DFT results

At the transition-state theory on optB88-vdW//r²SCAN+rVV10 level, the reaction O-H* + Hf(NMe2)4 → O-Hf(NMe2)3* + HNMe2 (Hf(NMe2)4 = tetrakis(dimethylamido)hafnium) at a full inhibitor layer of bis(dimethylamino)dimethylsilane (bound by SiMe2(NMe2)2 + H* → SiC4H12N* + C2H7N; 2.0 per nm²) on β-Si3N4(0001) with mixed OH/NH termination (6.0 and 6.0 groups per nm², respectively) (1.50 nm² supercell, gas pressure 10 Pa) (remark: not checked against measurements; a higher saddle may lie on the way; from a constrained structure, not a true saddle; the separated products may be too high; the slab has a lower form; with estimated vibrations) shows a log10 of the net rate per site in s⁻¹, ignoring competing reactions (150 °C) of -21.8, a log10 of the net rate per site in s⁻¹, ignoring competing reactions (250 °C) of -18.2 and a log10 of the net rate per site in s⁻¹, ignoring competing reactions (350 °C) of -15.7.

According to transition-state theory on HSE06-D3(BJ)//r²SCAN+rVV10, the reaction [C8H11O2Si]* + Ru(tmm)(CO)3 → [C8H11O2Si]Ru(tmm)(CO)2* + CO (Ru(tmm)(CO)3 = tricarbonyl(trimethylenemethane)ruthenium) at a full inhibitor layer of trimethoxy(phenyl)silane (bound by SiPh(OMe)3 + H* → SiC8H11O2* + CH4O; 2.1 per nm²) on a-SiO2 (4.1 OH/nm²) (1.45 nm² supercell, gas pressure 10 Pa) (remark: not checked against measurements; an unconfirmed saddle; one patch of a glass that a learned potential made; the slab has a lower form; with estimated vibrations) has a log10 of the net rate per site in s⁻¹, ignoring competing reactions (150 °C) of -16.3, a log10 of the net rate per site in s⁻¹, ignoring competing reactions (250 °C) of -13.5 and a log10 of the net rate per site in s⁻¹, ignoring competing reactions (350 °C) of -11.6.

According to transition-state theory on rev-vdW-DF2//r²SCAN+rVV10, the reaction Hf(NMe2)4 → Hf(NMe2)3* + NMe2* (Hf(NMe2)4 = tetrakis(dimethylamido)hafnium) at a full inhibitor layer of butanal (bound by butanal → C4H7O* + ½ H2; 3.8 per nm²) on bare Ru(0001) (1.57 nm² cell, gas at 10 Pa) (remark: not checked against measurements; the inhibitors move aside, over an unknown barrier; the product can fall back, so it assumes a further step that takes 1 s; with estimated vibrations) has a log10 of the net rate per site in s⁻¹, ignoring competing reactions (150 °C) of -34.0, a log10 of the net rate per site in s⁻¹, ignoring competing reactions (250 °C) of -31.3 and a log10 of the net rate per site in s⁻¹, ignoring competing reactions (350 °C) of -29.5.